TaMn3 (P3m1), (10-10) surface by r2SCAN => surface energy γ 2.27 J m⁻²
monoclinic KNiTiS$_3$(1 1 0) slab (No. 11) by r2SCAN => surface energy γ 0.39 J m⁻²
rhombohedral BaNb$_2$O$_3$(PO$_4$)$_2$(0001) slab (No. 166) by r2SCAN => surface energy γ 0.57 J m⁻²
rhombohedral Dy$_3$Ir$_7$B$_2$(01-18) slab (No. 166) by r2SCAN => surface energy γ 2.06 J m⁻²
hexagonal Sc$_2$GeN(20-21) slab (No. 194) by r2SCAN+rVV10 => surface energy γ 1.61 J m⁻²
orthorhombic Y$_3$Cu(0 2 1) slab (No. 62) by r2SCAN => surface energy γ 1.14 J m⁻²
tetragonal FePt$_2$Be(0 0 1) slab (No. 123) by r2SCAN => surface energy γ 2.07 J m⁻²
Pt11In5 (P2/m), (014) surface by r2SCAN => surface energy γ 1.33 J m⁻²
rhombohedral Y$_2$TeSe(01-12) slab (No. 160) by r2SCAN => surface energy γ 0.77 J m⁻²
AlSbSe3 (Cmc21), (010) surface by r2SCAN+rVV10 => surface energy γ 0.13 J m⁻²
Ag2ZnSnS4 (I-42m), (112) surface by r2SCAN => surface energy γ 0.49 J m⁻²
LiMnIrH6 (F-43m), (111) surface by r2SCAN => surface energy γ 0.44 J m⁻²
tetragonal Zn$_5$In$_2$Te$_8$(3 0 1) slab (No. 119) by r2SCAN+rVV10 (remark: may be polar) => surface energy γ 0.49 J m⁻²
monoclinic CaCoSi$_2$(0 0 1) slab (No. 11), spin polarization neglected by r2SCAN => surface energy γ 1.19 J m⁻²
tetragonal CaB$_2$C$_2$(1 0 3) slab (No. 140) by r2SCAN => surface energy γ 1.50 J m⁻²
orthorhombic Ag$_2$O$_3$ (silver(III) oxide) (No. 43), (1 0 1) surface plane by r2SCAN (remark: may be polar) => surface energy γ 0.87 J m⁻²